Relaxed structures from a DFT study of these cases:
- the reaction La(OCH3)2* + Cl* + CH3OH(g) → La(OCH3)3* + HCl(g) at a top La atom (originally bonded to 8 Cl) on LaCl3(10-10)
- the reaction La(OCH3)3* → La vacancy + La(OCH3)3(g) at a top La atom (originally bonded to 8 Cl) on LaCl3(10-10)
- the reaction La* + 3 Cl* → La vacancy + LaCl3(g) at a top La atom (originally bonded to 8 Cl) on LaCl3(10-10)
- the reaction La* + 3 Cl* + 3 CH3OH(g) → La vacancy + La(OCH3)3(g) + 3 HCl(g) at a top La atom (originally bonded to 8 Cl) on LaCl3(10-10)
- the etch reaction LaCl3(s) + 3 CH3OH(g) → La(OCH3)3(g) + 3 HCl(g) of bulk LaCl3 (P63/m)
- a top La atom (originally bonded to 8 Cl) carrying 2 OCH3 (the surface has 2 Cl fewer) on LaCl3(10-10)
- a top La atom (originally bonded to 8 Cl) carrying 3 OCH3 (the surface has 3 Cl fewer) on LaCl3(10-10)

They can include metastable forms and reference structures, such as a clean host or a free molecule. Learned potentials proposed many of the starting structures, and made any amorphous part.

A slab (C3Cl69H9La24O3), relaxed in r2SCAN+rVV10 with the first 24 atoms held:
108
Lattice="14.9225 0 0 7.4612 13.1115 0 0 0 32.5" pbc="T T F"
Cl 4.605 1.092 6.001
Cl 12.065 1.092 6
Cl 4.604 5.463 6
Cl 12.065 5.463 6
Cl 12.065 9.834 6
Cl 19.526 9.833 6.001
Cl 1.692 1.092 7.381
Cl 9.152 1.092 7.381
Cl 9.153 5.463 7.381
Cl 16.614 5.463 7.381
Cl 9.153 9.833 7.381
Cl 16.614 9.833 7.381
La 3.735 3.277 7.649
La 11.196 3.277 7.649
La 11.196 7.648 7.649
La 18.657 7.647 7.649
La 11.196 12.018 7.649
La 18.657 12.018 7.649
Cl 6.613 3.278 7.957
Cl 14.074 3.277 7.956
Cl 6.613 7.648 7.957
Cl 14.074 7.648 7.956
Cl 14.074 12.018 7.957
Cl 21.535 12.018 7.956
Cl 4.494 1.091 9.483
Cl 11.96 1.097 9.487
Cl 4.495 5.462 9.479
Cl 11.961 5.464 9.485
Cl 11.959 9.828 9.485
Cl 19.421 9.833 9.486
La 7.417 1.09 9.754
La 14.894 1.094 9.781
La 7.427 5.463 9.756
La 14.894 5.467 9.776
La 7.43 9.837 9.778
La 14.886 9.827 9.77
Cl 1.941 3.279 9.977
Cl 9.39 3.275 9.967
Cl 9.398 7.649 9.97
Cl 16.861 7.65 9.97
Cl 9.399 12.019 9.972
Cl 16.852 12.017 9.97
Cl 6.265 3.28 11.376
Cl 13.769 3.298 11.389
Cl 6.293 7.629 11.366
Cl 13.761 7.641 11.408
Cl 13.736 12.009 11.377
Cl 21.205 12.028 11.383
Cl 8.592 1.096 12.44
Cl 1.167 1.073 12.5
Cl 8.623 5.455 12.453
Cl 16.117 5.484 12.492
Cl 8.625 9.84 12.486
Cl 16.09 9.828 12.469
Cl 13.012 1.151 13.837
Cl 20.441 9.782 13.76
Cl 5.513 1.075 13.893
Cl 5.518 5.464 13.89
Cl 13.028 5.45 13.938
Cl 13 9.837 13.903
La 7.48 3.267 14.05
La 15.005 3.29 14.081
La 7.516 7.628 14.058
La 14.987 7.672 14.132
La 14.961 12.021 14.058
Cl 10.429 3.255 14.198
La 7.369 11.998 14.152
Cl 17.924 12.089 14.153
Cl 2.972 3.282 14.408
Cl 10.424 7.601 14.394
Cl 17.892 7.701 14.398
Cl 10.378 11.993 14.423
Cl 0.815 1.054 15.945
Cl 8.35 1.075 15.906
Cl 8.312 5.377 15.894
Cl 15.809 5.5 15.942
Cl 8.283 9.805 15.919
Cl 15.876 9.976 15.917
O 20.596 11.921 16.007
La 11.238 1.077 16.104
La 18.813 10.119 16.106
La 3.708 1.078 16.206
La 11.175 5.247 16.207
La 3.742 5.562 16.223
La 11.185 9.772 16.199
Cl 5.834 7.673 16.433
Cl 13.334 3.239 16.502
Cl 5.774 3.258 16.469
Cl 13.265 7.684 16.49
Cl 13.22 12.019 16.485
O 10.559 3.182 17.252
C 21.075 11.932 17.341
O 18.198 12.17 17.266
H 7.242 11.868 17.396
Cl 17.91 7.843 17.842
Cl 2.88 3.3 17.862
Cl 10.343 7.521 17.851
H 20.689 11.075 17.931
Cl 10.31 11.972 17.887
H 20.768 12.837 17.887
H 8.628 3.032 18.031
H 16.341 11.837 18.156
C 9.628 3.386 18.302
C 17.305 12.312 18.361
H 9.638 0.263 18.567
H 9.532 4.456 18.551
H 9.953 2.881 19.218
H 17.734 11.879 19.271

A slab (C3Cl69H9La24O3), relaxed in r2SCAN+rVV10 with the first 24 atoms held:
108
Lattice="14.9225 0 0 7.4612 13.1115 0 0 0 32.5" pbc="T T F"
Cl 4.605 1.092 6.001
Cl 12.065 1.092 6
Cl 4.604 5.463 6
Cl 12.065 5.463 6
Cl 12.065 9.834 6
Cl 19.526 9.833 6.001
Cl 1.692 1.092 7.381
Cl 9.152 1.092 7.381
Cl 9.153 5.463 7.381
Cl 16.614 5.463 7.381
Cl 9.153 9.833 7.381
Cl 16.614 9.833 7.381
La 3.735 3.277 7.649
La 11.196 3.277 7.649
La 11.196 7.648 7.649
La 18.657 7.647 7.649
La 11.196 12.018 7.649
La 18.657 12.018 7.649
Cl 6.613 3.278 7.957
Cl 14.074 3.277 7.956
Cl 6.613 7.648 7.957
Cl 14.074 7.648 7.956
Cl 14.074 12.018 7.957
Cl 21.535 12.018 7.956
Cl 4.501 1.094 9.484
Cl 11.956 1.097 9.478
Cl 4.5 5.454 9.481
Cl 11.956 5.467 9.481
Cl 11.955 9.839 9.485
Cl 19.418 9.825 9.489
La 7.431 1.099 9.773
La 14.887 1.094 9.787
La 7.437 5.449 9.768
La 14.888 5.458 9.761
La 7.424 9.838 9.776
La 14.885 9.838 9.751
Cl 1.934 3.273 9.976
Cl 9.404 3.278 9.971
Cl 9.396 7.646 9.982
Cl 16.855 7.64 9.965
Cl 9.39 12.025 9.98
Cl 16.859 12.025 9.973
Cl 6.301 3.275 11.402
Cl 13.731 3.29 11.373
Cl 6.294 7.596 11.365
Cl 13.739 7.66 11.364
Cl 13.759 12.039 11.38
Cl 21.168 12.033 11.377
Cl 16.078 9.815 12.427
Cl 1.098 1.099 12.519
Cl 8.643 1.127 12.49
Cl 8.658 5.419 12.516
Cl 16.066 5.444 12.469
Cl 8.579 9.866 12.479
Cl 20.425 9.738 13.734
Cl 12.944 5.508 13.77
Cl 5.509 1.088 13.914
Cl 12.939 1.173 13.86
Cl 5.536 5.417 13.905
Cl 12.969 9.887 13.858
La 7.474 7.627 14.047
La 14.974 7.68 14.039
La 7.501 3.237 14.146
La 14.876 3.295 14.112
La 14.978 12.022 14.071
Cl 17.894 11.934 14.151
La 7.271 12.021 14.156
Cl 17.873 7.606 14.318
Cl 10.416 7.741 14.277
Cl 2.901 3.269 14.39
Cl 10.303 12.07 14.399
Cl 10.356 3.24 14.64
Cl 15.726 5.496 15.885
Cl 8.245 9.819 15.892
Cl 15.791 9.861 15.865
Cl 8.329 0.964 15.956
Cl 0.694 1.123 15.974
Cl 8.346 5.483 15.967
La 11.223 5.624 16.009
O 20.547 11.881 16.028
La 18.742 9.908 16.082
La 3.651 1.116 16.198
La 3.693 5.493 16.193
La 11.147 9.914 16.152
La 11.299 0.716 16.308
Cl 5.789 7.624 16.439
Cl 13.224 7.719 16.407
Cl 5.748 3.259 16.51
Cl 13.161 12.024 16.491
Cl 13.06 3.495 16.57
O 18.115 11.687 17.343
C 21.055 11.842 17.359
H 7.217 11.968 17.391
Cl 10.336 7.692 17.802
Cl 17.804 7.667 17.822
Cl 2.812 3.295 17.858
H 20.835 10.881 17.855
Cl 10.227 12.043 17.867
H 20.613 12.627 17.995
O 10.978 1.557 18.205
H 16.298 12.195 18.217
C 17.217 11.647 18.448
H 16.942 10.613 18.688
H 17.686 12.1 19.325
C 10.787 2.189 19.438
H 11.423 3.08 19.521
H 9.742 2.494 19.56
H 11.044 1.519 20.266

A slab (C3Cl69H9La24O3), relaxed in r2SCAN+rVV10 with the first 24 atoms held:
108
Lattice="14.9225 0 0 7.4612 13.1115 0 0 0 32.5" pbc="T T F"
Cl 4.605 1.092 6.001
Cl 12.065 1.092 6
Cl 4.604 5.463 6
Cl 12.065 5.463 6
Cl 12.065 9.834 6
Cl 19.526 9.833 6.001
Cl 1.692 1.092 7.381
Cl 9.152 1.092 7.381
Cl 9.153 5.463 7.381
Cl 16.614 5.463 7.381
Cl 9.153 9.833 7.381
Cl 16.614 9.833 7.381
La 3.735 3.277 7.649
La 11.196 3.277 7.649
La 11.196 7.648 7.649
La 18.657 7.647 7.649
La 11.196 12.018 7.649
La 18.657 12.018 7.649
Cl 6.613 3.278 7.957
Cl 14.074 3.277 7.956
Cl 6.613 7.648 7.957
Cl 14.074 7.648 7.956
Cl 14.074 12.018 7.957
Cl 21.535 12.018 7.956
Cl 4.501 1.094 9.484
Cl 11.956 1.097 9.478
Cl 4.5 5.454 9.481
Cl 11.956 5.467 9.481
Cl 11.955 9.839 9.485
Cl 19.418 9.825 9.489
La 7.431 1.099 9.773
La 14.887 1.094 9.787
La 7.437 5.449 9.768
La 14.889 5.458 9.761
La 7.424 9.838 9.776
La 14.885 9.838 9.751
Cl 1.934 3.272 9.976
Cl 9.404 3.278 9.971
Cl 9.396 7.646 9.982
Cl 16.855 7.64 9.965
Cl 9.39 12.025 9.98
Cl 16.859 12.025 9.973
Cl 6.301 3.275 11.402
Cl 13.731 3.29 11.373
Cl 6.294 7.596 11.365
Cl 13.74 7.66 11.365
Cl 13.759 12.039 11.379
Cl 21.168 12.033 11.377
Cl 16.078 9.815 12.427
Cl 1.098 1.099 12.52
Cl 8.643 1.127 12.49
Cl 8.658 5.419 12.516
Cl 16.066 5.444 12.469
Cl 8.579 9.866 12.479
Cl 20.425 9.738 13.734
Cl 12.944 5.508 13.771
Cl 5.509 1.088 13.914
Cl 12.939 1.172 13.86
Cl 5.536 5.417 13.905
Cl 12.97 9.887 13.858
La 7.475 7.627 14.047
La 14.975 7.68 14.04
La 7.501 3.238 14.145
La 14.876 3.295 14.112
La 14.978 12.022 14.07
Cl 17.894 11.935 14.151
La 7.272 12.021 14.156
Cl 17.874 7.607 14.319
Cl 10.417 7.74 14.277
Cl 2.901 3.269 14.391
Cl 10.304 12.07 14.399
Cl 10.357 3.24 14.638
Cl 15.726 5.496 15.886
Cl 8.246 9.818 15.892
Cl 15.792 9.861 15.865
Cl 8.329 0.965 15.955
Cl 0.694 1.122 15.975
Cl 8.346 5.483 15.967
La 11.223 5.624 16.009
O 20.547 11.879 16.028
La 18.744 9.911 16.083
La 3.651 1.116 16.198
La 3.692 5.494 16.194
La 11.148 9.914 16.152
La 11.297 0.718 16.306
Cl 5.789 7.624 16.439
Cl 13.224 7.719 16.407
Cl 5.748 3.259 16.509
Cl 13.161 12.024 16.491
Cl 13.06 3.494 16.57
O 18.116 11.691 17.342
C 21.056 11.835 17.359
H 7.218 11.96 17.392
Cl 10.337 7.692 17.802
Cl 17.805 7.667 17.822
Cl 2.812 3.294 17.859
H 20.834 10.874 17.852
Cl 10.227 12.042 17.867
H 20.615 12.619 17.997
O 10.969 1.568 18.199
H 16.293 12.186 18.213
C 17.217 11.648 18.446
H 16.952 10.612 18.692
H 17.681 12.109 19.322
C 10.769 2.223 19.417
H 9.724 2.536 19.523
H 11.408 3.113 19.49
H 11.015 1.569 20.26

A slab (C3Cl69H9La24O3), relaxed in r2SCAN+rVV10 with the first 24 atoms held:
108
Lattice="14.9225 0 0 7.4612 13.1115 0 0 0 32.5" pbc="T T F"
Cl 4.605 1.092 6.001
Cl 12.065 1.092 6
Cl 4.604 5.463 6
Cl 12.065 5.463 6
Cl 12.065 9.834 6
Cl 19.526 9.833 6.001
Cl 1.692 1.092 7.381
Cl 9.152 1.092 7.381
Cl 9.153 5.463 7.381
Cl 16.614 5.463 7.381
Cl 9.153 9.833 7.381
Cl 16.614 9.833 7.381
La 3.735 3.277 7.649
La 11.196 3.277 7.649
La 11.196 7.648 7.649
La 18.657 7.647 7.649
La 11.196 12.018 7.649
La 18.657 12.018 7.649
Cl 6.613 3.278 7.957
Cl 14.074 3.277 7.956
Cl 6.613 7.648 7.957
Cl 14.074 7.648 7.956
Cl 14.074 12.018 7.957
Cl 21.535 12.018 7.956
Cl 4.497 1.084 9.489
Cl 11.962 1.085 9.494
Cl 4.498 5.468 9.484
Cl 11.958 5.459 9.48
Cl 11.95 9.844 9.488
Cl 19.426 9.835 9.494
La 7.418 1.087 9.772
La 14.897 1.101 9.772
La 7.426 5.466 9.768
La 14.891 5.465 9.775
La 7.441 9.825 9.773
La 14.868 9.833 9.763
Cl 1.942 3.279 9.968
Cl 9.393 3.277 9.964
Cl 9.406 7.646 9.964
Cl 16.855 7.648 9.965
Cl 9.395 12.024 9.973
Cl 16.859 12.012 9.964
Cl 6.278 3.283 11.378
Cl 13.756 3.285 11.376
Cl 13.727 7.647 11.368
Cl 6.316 7.65 11.393
Cl 13.809 12.018 11.421
Cl 21.231 12.011 11.399
Cl 1.176 1.123 12.488
Cl 8.634 1.132 12.461
Cl 8.643 5.474 12.458
Cl 16.089 5.453 12.482
Cl 8.682 9.824 12.473
Cl 16.048 9.76 12.452
H 18.346 10.91 12.653
H 17.897 12.624 12.693
C 18.309 11.802 13.28
H 19.325 12.08 13.541
Cl 13.005 1.146 13.826
Cl 12.994 5.498 13.795
Cl 5.604 1.089 13.933
Cl 5.549 5.469 13.89
Cl 5.635 9.765 13.913
Cl 13.02 9.856 13.928
La 7.503 3.291 14.063
La 14.881 3.307 14.143
La 7.551 7.623 14.134
La 14.94 7.642 14.08
La 7.574 12.014 14.065
Cl 10.492 3.333 14.19
La 15.167 11.973 14.176
Cl 17.868 7.669 14.342
Cl 2.948 3.298 14.404
Cl 10.459 7.645 14.384
Cl 10.465 12.042 14.385
O 17.544 11.578 14.477
Cl 0.824 1.118 15.927
Cl 8.502 1.197 15.859
Cl 8.402 5.382 15.924
Cl 15.741 5.462 15.928
Cl 8.364 9.852 15.926
Cl 15.681 9.769 16.018
O 13.098 3.334 16.074
La 11.31 5.357 16.135
La 18.519 10.018 16.052
La 3.768 1.119 16.194
La 11.384 1.457 16.206
La 3.746 5.527 16.204
La 11.234 9.816 16.226
Cl 20.658 12.084 16.321
Cl 5.799 3.294 16.496
Cl 5.802 7.624 16.463
Cl 13.258 7.594 16.48
Cl 13.293 12.07 16.501
C 13.621 3.321 17.394
H 14.713 3.286 17.408
O 10.729 3.382 17.365
Cl 10.382 7.575 17.843
Cl 17.797 7.714 17.796
Cl 17.83 12.255 17.754
Cl 2.869 3.309 17.866
Cl 10.365 12.038 17.853
H 13.274 2.445 17.977
H 13.313 4.207 17.975
H 8.791 3.553 18.116
C 9.775 3.181 18.41
H 9.673 2.111 18.642
H 10.1 3.691 19.32
